Calculated properties

formula, case, method, remark, result
one H2 molecule on free-standing monolayer 1H-MoS2 with one Mo vacancy, -, RPBE-D3(0) on r2SCAN+rVV10 geometries, r2SCAN+rVV10 missed its lab check on the few such cases measured; the molecule can also react with the sheet, "adsorption energy (in its physisorption well, negative if bound) -0.056 eV"
H-covered GaN(0001), "reaction GaCH3(g) → GaCH3* (adsorption of a growth species), H on three top atoms in four, 1.05 nm² cell", rev-vdW-DF2//r2SCAN+rVV10, not checked against measurements, adsorption energy (negative if bound) -2.09 eV
AlCl₃ adsorbed on fluorinated bixbyite In₂O₃(111) with 3.4 bridging F per nm², "coverage 0.56 per nm², intact", r2SCAN+rVV10 in VASP, not checked against measurements; a bond of the surface opens, adsorption energy (against half a free Al2Cl6 molecule) -2.14 eV
H-covered AlN(000-1), "reaction GaH(g) → GaH* (adsorption of a growth species), H on three top atoms in four, 1.00 nm² cell", HSE06-D3(BJ)//r2SCAN+rVV10, not checked against measurements, adsorption energy (negative if bound) -1.63 eV